| Crystal | Space group | Functional | Formation energy from the elements [eV per atom] | lab value |
|---|---|---|---|---|
| MgTiO3 | C2/m | MACE-MPA-0 (machine-learned potential) | -3.06 | MgTiO3 (geikielite, R-3): formation enthalpy = -3.259 eV/atom |